The etch step (*Ge)(*GeH)2GeH + Br2(g) → (*GeH)2GeHBr + *GeBr (Br2 breaking the Ge-Ge back bond) on hydrogen-terminated germanium (110) with one Ge-H bond per top-layer atom (cell area 1.36 nm²) was studied in r²SCAN+rVV10, where its product-state Ge-Br distance, shorter of the two newly formed bonds equals 2.37 Å and its product Ge-Br bond length, longer of two newly formed bonds equals 2.38 Å.